1. shorted FeCAP made of (001)-oriented Pca21 ZrO$_{2}$ and W(110) electrodes, 8 cation planes thick, bcc W strained to fit the film, abrupt single-domain model, polarization counted from cubic fluorite, with 1 O removed for each outermost cation at its top interface, polarized away from the top interface: spin-polarized r2SCAN+rVV10 on geometries relaxed without spin (remark: the same calculation in HSE06 missed its lab check) electron injection barrier at the electrode from which the polarization points away 1.28 eV, conduction-band offset from the electrode Fermi level (P toward the interface) 1.92 eV, Schottky barrier for holes Φ$_{Bp}$ (P away from the contact) 3.14 eV, hole Schottky barrier height with polarization pointing toward the interface 2.50 eV
2. a shorted capacitor of polar (Pca21) HfO2 (001) between Mo(110) electrodes, 8 cation planes thick, bcc Mo strained to fit the film, abrupt single-domain model, polarization counted from cubic fluorite, with 1 O added for each outermost cation at its top interface, polarized toward the top interface: PBEsol with a finer k-mesh on r2SCAN+rVV10 geometries (remark: the same calculation in HSE06 missed its lab check) electron injection barrier at the electrode from which the polarization points away 1.59 eV, conduction-band offset from the electrode Fermi level (P toward the interface) 1.63 eV, Schottky barrier for holes Φ$_{Bp}$ (P away from the contact) 2.77 eV, hole Schottky barrier height with polarization pointing toward the interface 2.74 eV
3. a shorted capacitor of tetragonal (P4mm) PbTiO3 (001) between Fe(001) electrodes, 17 cation planes thick, ending in TiO2, bcc Fe strained to fit the film, abrupt single-domain model: HSE06 band edges on the r2SCAN+rVV10 line-up (remark: this method missed its lab check; carriers spilled into the film in r2SCAN+rVV10, so barriers and fields reflect a pinned band edge, not the interface; electrons in the film probably pin an interface's barrier) electron injection barrier at the electrode from which the polarization points away 0.64 eV, conduction-band offset from the electrode Fermi level (P toward the interface) 0.22 eV, Schottky barrier for holes Φ$_{Bp}$ (P away from the contact) 2.27 eV, hole Schottky barrier height with polarization pointing toward the interface 2.68 eV
4. shorted FeCAP made of (001)-oriented Pca21 Hf$_{0.5}$Zr$_{0.5}$O$_{2}$ and Mo(110) electrodes, 8 cation planes thick, ordered alloy, bcc Mo strained to fit the film, abrupt single-domain model, polarization counted from cubic fluorite, with W in place of the metal of the electrode's first plane at its top interface, polarized away from the top interface: TASK on r2SCAN+rVV10 geometries (remark: the same calculation in HSE06 missed its lab check) electron injection barrier at the electrode from which the polarization points away 1.83 eV, conduction-band offset from the electrode Fermi level (P toward the interface) 1.91 eV, Schottky barrier for holes Φ$_{Bp}$ (P away from the contact) 3.50 eV, hole Schottky barrier height with polarization pointing toward the interface 3.43 eV
5. a shorted capacitor of polar (Pca21) Hf0.5Zr0.5O2 (001) between Ti-ended TiN(111) electrodes, 8 cation planes thick, ordered alloy, rock-salt TiN strained to fit the film, abrupt single-domain model, polarization counted from cubic fluorite, with W in place of the metal of the electrode's first plane at its top interface, polarized away from the top interface: PBEsol with a finer k-mesh on r2SCAN+rVV10 geometries (remark: the same calculation in HSE06 missed its lab check; the film became distorted at an interface) electron injection barrier at the electrode from which the polarization points away 1.12 eV, conduction-band offset from the electrode Fermi level (P toward the interface) 0.29 eV, Schottky barrier for holes Φ$_{Bp}$ (P away from the contact) 2.89 eV, hole Schottky barrier height with polarization pointing toward the interface 3.71 eV
6. short-circuited TaN(111)/Hf$_{0.5}$Zr$_{0.5}$O$_{2}$(001)/TaN(111) capacitor with a polar Pca2_1 film and Ta-terminated electrodes, 8 cation planes thick, ordered alloy, rock-salt TaN strained to fit the film, abrupt single-domain model, polarization counted from cubic fluorite, with 1/2 O added for each outermost cation at its top interface, polarized away from the top interface: LDA on r2SCAN+rVV10 geometries (remark: the same calculation in HSE06 missed its lab check; an electrode reconstructed) electron injection barrier at the electrode from which the polarization points away 0.52 eV, conduction-band offset from the electrode Fermi level (P toward the interface) 1.50 eV, Schottky barrier for holes Φ$_{Bp}$ (P away from the contact) 3.49 eV, hole Schottky barrier height with polarization pointing toward the interface 2.51 eV
7. shorted FeCAP made of (001)-oriented Pca21 Hf$_{0.5}$Zr$_{0.5}$O$_{2}$ and W(110) electrodes, 8 cation planes thick, ordered alloy, bcc W strained to fit the film, abrupt single-domain model, polarization counted from cubic fluorite, with Mo in place of the metal of the electrode's first plane at its top interface, polarized toward the top interface: HSE06 band edges on the r2SCAN+rVV10 line-up (remark: this method missed its lab check) electron injection barrier at the electrode from which the polarization points away 1.94 eV, conduction-band offset from the electrode Fermi level (P toward the interface) 2.03 eV, Schottky barrier for holes Φ$_{Bp}$ (P away from the contact) 3.84 eV, hole Schottky barrier height with polarization pointing toward the interface 3.75 eV
8. hexagonal wurtzite ZnO(0001) slab between the C-terminated (111) surfaces of two TaC electrodes shorted together, 8 cation planes thick, rock-salt TaC strained to fit the film, abrupt single-domain model: RPBE on r2SCAN+rVV10 geometries (remark: the same calculation in HSE06 missed its lab check; carriers spilled into the film in r2SCAN+rVV10, so barriers and fields reflect a pinned band edge, not the interface) electron injection barrier at the electrode from which the polarization points away -1.21 eV, conduction-band offset from the electrode Fermi level (P toward the interface) 0.44 eV, Schottky barrier for holes Φ$_{Bp}$ (P away from the contact) 2.12 eV, hole Schottky barrier height with polarization pointing toward the interface 0.47 eV
9. FE PbTiO$_{3}$ (tetragonal, P4mm, (001) orientation) between the Co-terminated faces of two CoAl(001) electrodes shorted together, 16 cation planes thick, ending in TiO2 below and PbO above, CsCl-type CoAl strained to fit the film, abrupt single-domain model, polarized toward the top interface: PBEsol with a finer k-mesh on r2SCAN+rVV10 geometries (remark: the same calculation in HSE06 missed its lab check; carriers spilled into the film in r2SCAN+rVV10, so barriers and fields reflect a pinned band edge, not the interface) electron injection barrier at the electrode from which the polarization points away 0.66 eV, conduction-band offset from the electrode Fermi level (P toward the interface) -0.14 eV, Schottky barrier for holes Φ$_{Bp}$ (P away from the contact) 0.99 eV, hole Schottky barrier height with polarization pointing toward the interface 1.79 eV
10. shorted capacitor of tetragonal (P4mm) BaTiO3 (001) on SrO-ended SrRuO3(001) and under TiN(001), 17 cation planes thick, ending in TiO2, cubic perovskite SrRuO3 and rock-salt TiN strained to fit the film, abrupt single-domain model, polarized away from the top interface, reached by spontaneous reversal from the opposite polarity: PBEsol on r2SCAN+rVV10 geometries (remark: the same calculation in HSE06 missed its lab check; the top electrode is strained by up to 6.1%; sensitive to spin; carriers spilled into the film in r2SCAN+rVV10, so barriers and fields reflect a pinned band edge, not the interface) electron injection barrier at the electrode from which the polarization points away -0.04 eV, conduction-band offset from the electrode Fermi level (P toward the interface) -0.02 eV, Schottky barrier for holes Φ$_{Bp}$ (P away from the contact) 1.87 eV, hole Schottky barrier height with polarization pointing toward the interface 1.85 eV
11. hexagonal wurtzite ZnO(0001) slab between the O-terminated (101) surfaces of two IrO$_{2}$ electrodes shorted together, 8 cation planes thick, rutile IrO2 strained to fit the film, abrupt single-domain model: r2SCAN+rVV10 (remark: the same calculation in HSE06 missed its lab check; sensitive to spin; a band edge is near the Fermi level in r2SCAN+rVV10, so carriers may spill into the film) electron injection barrier at the electrode from which the polarization points away 0.75 eV, conduction-band offset from the electrode Fermi level (P toward the interface) -0.01 eV, Schottky barrier for holes Φ$_{Bp}$ (P away from the contact) 0.45 eV, hole Schottky barrier height with polarization pointing toward the interface 1.20 eV
12. short-circuited ZrN(111)/ZrO$_{2}$(001)/ZrN(111) capacitor with a polar Pca2_1 film and Zr-terminated electrodes, 8 cation planes thick, rock-salt ZrN strained to fit the film, abrupt single-domain model, polarization counted from cubic fluorite: TASK on r2SCAN+rVV10 geometries (remark: the same calculation in HSE06 missed its lab check; the electrode is strained by up to 6.2%; a band edge is near the Fermi level in r2SCAN+rVV10, so carriers may spill into the film; electrons in the film probably pin an interface's barrier) electron injection barrier at the electrode from which the polarization points away 0.93 eV, conduction-band offset from the electrode Fermi level (P toward the interface) 0.09 eV
13. short-circuited RuO$_{2}$(100)/Hf$_{0.5}$Zr$_{0.5}$O$_{2}$(001)/RuO$_{2}$(100) capacitor with a polar Pca2_1 film and O-terminated electrodes, 8 cation planes thick, ordered alloy, rutile RuO2 strained to fit the film, abrupt single-domain model, polarization counted from cubic fluorite, with 1/2 O removed and 1/2 F added for each outermost cation at its top interface, polarized away from the top interface: RPBE on r2SCAN+rVV10 geometries (remark: the same calculation in HSE06 missed its lab check; sensitive to spin) electron injection barrier at the electrode from which the polarization points away 2.82 eV, conduction-band offset from the electrode Fermi level (P toward the interface) 1.77 eV, Schottky barrier for holes Φ$_{Bp}$ (P away from the contact) 1.31 eV, hole Schottky barrier height with polarization pointing toward the interface 2.36 eV
14. MFM capacitor at 0 V (ferroelectric: Pca21 Hf$_{0.5}$Zr$_{0.5}$O$_{2}$ (111), both electrodes: Rh (111)), 6 cation planes thick, ordered alloy, fcc Rh strained to fit the film, abrupt single-domain model, polarization counted from cubic fluorite, with 1/2 H added for each outermost cation at its top interface, polarized away from the top interface: r2SCAN+rVV10 (remark: the same calculation in HSE06 missed its lab check) electron injection barrier at the electrode from which the polarization points away 2.17 eV, conduction-band offset from the electrode Fermi level (P toward the interface) 2.19 eV, Schottky barrier for holes Φ$_{Bp}$ (P away from the contact) 2.41 eV, hole Schottky barrier height with polarization pointing toward the interface 2.39 eV
15. short-circuited SrNbO$_{3}$(001)/wurtzite GaN(0001)/SrNbO$_{3}$(001) capacitor with SrO-terminated electrodes, 8 cation planes thick, cubic perovskite SrNbO3 strained to fit the film, abrupt single-domain model: RPBE on r2SCAN+rVV10 geometries (remark: the same calculation in HSE06 missed its lab check; an electrode reconstructed; carriers spilled into the film in r2SCAN+rVV10, so barriers and fields reflect a pinned band edge, not the interface; in GaN, electron barriers came out too high and hole barriers too low) electron injection barrier at the electrode from which the polarization points away 1.96 eV, conduction-band offset from the electrode Fermi level (P toward the interface) -0.65 eV, Schottky barrier for holes Φ$_{Bp}$ (P away from the contact) 0.04 eV, hole Schottky barrier height with polarization pointing toward the interface 2.66 eV
16. polar tetragonal (P4mm) BaTiO$_{3}$(001) slab between the (001) faces of two short-circuited platinum electrodes, 17 cation planes thick, ending in TiO2, fcc Pt strained to fit the film, abrupt single-domain model, with Nb in place of all the outermost cations at its top interface, polarized toward the top interface: TASK on r2SCAN+rVV10 geometries (remark: the same calculation in HSE06 missed its lab check) electron injection barrier at the electrode from which the polarization points away 0.57 eV, conduction-band offset from the electrode Fermi level (P toward the interface) 0.88 eV, Schottky barrier for holes Φ$_{Bp}$ (P away from the contact) 2.06 eV, hole Schottky barrier height with polarization pointing toward the interface 1.74 eV
17. shorted capacitor of wurtzite Al0.67Sc0.33N (0001) on Mo(110) and under Ti-ended TiN(111), 8 cation planes thick, ordered alloy with zigzag chains of the rarer cation, bcc Mo and rock-salt TiN strained to fit the film, abrupt single-domain model, polarized away from the top interface: PBEsol on r2SCAN+rVV10 geometries (remark: the same calculation in HSE06 missed its lab check; the top electrode is strained by up to 5.6%) electron injection barrier at the electrode from which the polarization points away 0.51 eV, conduction-band offset from the electrode Fermi level (P toward the interface) 1.19 eV, Schottky barrier for holes Φ$_{Bp}$ (P away from the contact) 2.36 eV, hole Schottky barrier height with polarization pointing toward the interface 1.68 eV
18. WN(0001)/w-Ga$_{0.67}$Sc$_{0.33}$N(0001)/WN(0001) junction in short circuit with W termination of both electrodes, 8 cation planes thick, ordered alloy with zigzag chains of the rarer cation, NiAs-type WN strained to fit the film, single domain: RPBE on r2SCAN+rVV10 geometries (remark: the same calculation in HSE06 missed its lab check; an interface reacted) electron injection barrier at the electrode from which the polarization points away 0.96 eV, conduction-band offset from the electrode Fermi level (P toward the interface) 0.96 eV, Schottky barrier for holes Φ$_{Bp}$ (P away from the contact) 2.18 eV, hole Schottky barrier height with polarization pointing toward the interface 2.18 eV
19. shorted FeCAP made of (111)-oriented Pca21 ZrO$_{2}$ and Ru(0001) electrodes, 6 cation planes thick, hcp Ru strained to fit the film, abrupt single-domain model, polarization counted from cubic fluorite, with 1/2 N added for each outermost cation at its top interface, polarized away from the top interface: HSE06 band edges on the r2SCAN+rVV10 line-up (remark: this method missed its lab check) electron injection barrier at the electrode from which the polarization points away 2.32 eV, conduction-band offset from the electrode Fermi level (P toward the interface) 2.29 eV, Schottky barrier for holes Φ$_{Bp}$ (P away from the contact) 3.20 eV, hole Schottky barrier height with polarization pointing toward the interface 3.23 eV
20. shorted capacitor of polar (Pca21) ZrO2 (001) on Ti-ended TiN(111) and under Mo(110), 8 cation planes thick, rock-salt TiN and bcc Mo strained to fit the film, abrupt single-domain model, polarization counted from cubic fluorite, polarized away from the top interface: TASK on r2SCAN+rVV10 geometries (remark: the same calculation in HSE06 missed its lab check; a band edge is near the Fermi level in r2SCAN+rVV10, so carriers may spill into the film; electrons in the film probably pin an interface's barrier) electron injection barrier at the electrode from which the polarization points away 1.59 eV, conduction-band offset from the electrode Fermi level (P toward the interface) 0.23 eV, Schottky barrier for holes Φ$_{Bp}$ (P away from the contact) 3.54 eV, hole Schottky barrier height with polarization pointing toward the interface 4.90 eV
21. shorted SrRuO$_{3}$(001)/PbTiO$_{3}$(001)/SrRuO$_{3}$(001) MFM stack (tetragonal P4mm ferroelectric, RuO$_{2}$ electrode termination), 17 cation planes thick, ending in PbO, cubic perovskite SrRuO3 strained to fit the film, abrupt single-domain model, with La in place of all the outermost cations at its top interface, polarized away from the top interface: r2SCAN+rVV10 (remark: the same calculation in HSE06 missed its lab check; sensitive to spin; carriers spilled into the film in r2SCAN+rVV10, so barriers and fields reflect a pinned band edge, not the interface) electron injection barrier at the electrode from which the polarization points away 0.79 eV, conduction-band offset from the electrode Fermi level (P toward the interface) -0.07 eV, Schottky barrier for holes Φ$_{Bp}$ (P away from the contact) 1.22 eV, hole Schottky barrier height with polarization pointing toward the interface 2.08 eV
22. a shorted capacitor of tetragonal (P4mm) PbZr0.5Ti0.5O3 (001) between TiN(001) electrodes, 17 cation planes thick, ending in (Zr,Ti)O2, ordered alloy, rock-salt TiN strained to fit the film, abrupt single-domain model: PBEsol with a finer k-mesh on r2SCAN+rVV10 geometries (remark: the same calculation in HSE06 missed its lab check; the electrode is strained by up to 5.5%; carriers spilled into the film in r2SCAN+rVV10, so barriers and fields reflect a pinned band edge, not the interface) electron injection barrier at the electrode from which the polarization points away 0.25 eV, conduction-band offset from the electrode Fermi level (P toward the interface) -0.26 eV, Schottky barrier for holes Φ$_{Bp}$ (P away from the contact) 2.14 eV, hole Schottky barrier height with polarization pointing toward the interface 2.65 eV
23. a shorted capacitor of tetragonal (P4mm) KNbO3 (001) between TiN(001) electrodes, 16 cation planes thick, ending in NbO2 below and KO above, rock-salt TiN strained to fit the film, started as one domain, polarized away from the top interface: RPBE on r2SCAN+rVV10 geometries (remark: the same calculation in HSE06 missed its lab check; the electrode is strained by up to 6.0%; sensitive to the k-mesh; carriers spilled into the film in r2SCAN+rVV10, so barriers and fields reflect a pinned band edge, not the interface) electron injection barrier at the electrode from which the polarization points away -0.42 eV, conduction-band offset from the electrode Fermi level (P toward the interface) -0.33 eV, Schottky barrier for holes Φ$_{Bp}$ (P away from the contact) 2.06 eV, hole Schottky barrier height with polarization pointing toward the interface 1.97 eV
24. shorted capacitor of polar (Pca21) Hf0.5Zr0.5O2 (001) on Ti-ended TiN(111) and under Ir(111), 8 cation planes thick, ordered alloy, rock-salt TiN and fcc Ir strained to fit the film, abrupt single-domain model, polarization counted from cubic fluorite, polarized away from the top interface: LDA on r2SCAN+rVV10 geometries (remark: the same calculation in HSE06 missed its lab check; the top electrode is strained by up to 6.9%; the film became distorted at an interface) electron injection barrier at the electrode from which the polarization points away 1.75 eV, conduction-band offset from the electrode Fermi level (P toward the interface) 0.35 eV, Schottky barrier for holes Φ$_{Bp}$ (P away from the contact) 2.19 eV, hole Schottky barrier height with polarization pointing toward the interface 3.58 eV
25. short-circuited IrO$_{2}$(100)/Hf$_{0.5}$Zr$_{0.5}$O$_{2}$(001)/IrO$_{2}$(100) capacitor with a polar Pca2_1 film and O-terminated electrodes, 8 cation planes thick, ordered alloy, rutile IrO2 strained to fit the film, abrupt single-domain model, polarization counted from cubic fluorite, with 1/2 O added and 1/2 H added for each outermost cation at its top interface, polarized away from the top interface: PBEsol with a finer k-mesh on r2SCAN+rVV10 geometries (remark: the same calculation in HSE06 missed its lab check) electron injection barrier at the electrode from which the polarization points away 3.31 eV, conduction-band offset from the electrode Fermi level (P toward the interface) 1.27 eV, Schottky barrier for holes Φ$_{Bp}$ (P away from the contact) 0.74 eV, hole Schottky barrier height with polarization pointing toward the interface 2.78 eV
26. shorted capacitor of monoclinic (P21/c) Hf0.5Zr0.5O2 (001) between RuAl(110) electrodes, 8 cation planes thick, ordered alloy, clamped to the polar phase's lattice, twofold axis a along the polar phase's long axis, CsCl-type RuAl strained to fit the film, abrupt single-domain model: TASK on r2SCAN+rVV10 geometries (remark: the same calculation in HSE06 missed its lab check) electron barrier height averaged over both interfaces 1.63 eV, hole barrier height averaged over both interfaces 3.52 eV
27. shorted capacitor of polar (Pca21) Hf0.5Zr0.5O2 (001) on Ti-ended TiN(111) and under Mo(110), 8 cation planes thick, ordered alloy, rock-salt TiN and bcc Mo strained to fit the film, abrupt single-domain model, polarization counted from cubic fluorite, polarized away from the top interface: LDA on r2SCAN+rVV10 geometries (remark: the same calculation in HSE06 missed its lab check; the film became distorted at an interface) electron injection barrier at the electrode from which the polarization points away 1.21 eV, conduction-band offset from the electrode Fermi level (P toward the interface) 0.27 eV, Schottky barrier for holes Φ$_{Bp}$ (P away from the contact) 2.74 eV, hole Schottky barrier height with polarization pointing toward the interface 3.67 eV
28. shorted FeCAP made of (001)-oriented Pca21 ZrO$_{2}$ and Mo(110) electrodes, 8 cation planes thick, bcc Mo strained to fit the film, abrupt single-domain model, polarization counted from cubic fluorite, with 1/2 O added for each outermost cation at its top interface, polarized toward the top interface: PBEsol with a finer k-mesh on r2SCAN+rVV10 geometries (remark: the same calculation in HSE06 missed its lab check) electron injection barrier at the electrode from which the polarization points away 1.19 eV, conduction-band offset from the electrode Fermi level (P toward the interface) 1.17 eV, Schottky barrier for holes Φ$_{Bp}$ (P away from the contact) 2.66 eV, hole Schottky barrier height with polarization pointing toward the interface 2.67 eV
29. (0001)-oriented wurtzite Al$_{0.67}$Sc$_{0.33}$N between shorted (111)-oriented platinum electrodes, 8 cation planes thick, ordered alloy with zigzag chains of the rarer cation, fcc Pt strained to fit the film, abrupt single-domain model, with Nb in place of the metal of the electrode's first plane at its top interface, polarized toward the top interface: LDA on r2SCAN+rVV10 geometries (remark: the same calculation in HSE06 missed its lab check; an electrode reconstructed) electron injection barrier at the electrode from which the polarization points away 1.49 eV, conduction-band offset from the electrode Fermi level (P toward the interface) 1.32 eV, Schottky barrier for holes Φ$_{Bp}$ (P away from the contact) 1.23 eV, hole Schottky barrier height with polarization pointing toward the interface 1.40 eV
30. MFM capacitor at 0 V (ferroelectric: Pca21 Hf$_{0.5}$Zr$_{0.5}$O$_{2}$ (111), both electrodes: Ir (111)), 6 cation planes thick, ordered alloy, fcc Ir strained to fit the film, abrupt single-domain model, polarization counted from cubic fluorite, with 1 O removed for each outermost cation at its top interface, polarized toward the top interface: PBEsol with a finer k-mesh on r2SCAN+rVV10 geometries (remark: the same calculation in HSE06 missed its lab check) electron injection barrier at the electrode from which the polarization points away 1.70 eV, conduction-band offset from the electrode Fermi level (P toward the interface) 1.15 eV, Schottky barrier for holes Φ$_{Bp}$ (P away from the contact) 2.28 eV, hole Schottky barrier height with polarization pointing toward the interface 2.83 eV
31. shorted FeCAP made of (111)-oriented Pca21 ZrO$_{2}$ and Re(0001) electrodes, 6 cation planes thick, hcp Re strained to fit the film, abrupt single-domain model, polarization counted from cubic fluorite: PBEsol with a finer k-mesh on r2SCAN+rVV10 geometries (remark: the same calculation in HSE06 missed its lab check) electron injection barrier at the electrode from which the polarization points away 1.19 eV, conduction-band offset from the electrode Fermi level (P toward the interface) 1.02 eV, Schottky barrier for holes Φ$_{Bp}$ (P away from the contact) 2.63 eV, hole Schottky barrier height with polarization pointing toward the interface 2.80 eV
32. shorted FeCAP made of (001)-oriented Pca21 Hf$_{0.5}$Zr$_{0.5}$O$_{2}$ and Ta(110) electrodes, 8 cation planes thick, ordered alloy, bcc Ta strained to fit the film, abrupt single-domain model, polarization counted from cubic fluorite: PBEsol on r2SCAN+rVV10 geometries (remark: the same calculation in HSE06 missed its lab check) conduction-band offset from the electrode Fermi level (P toward the interface) 1.47 eV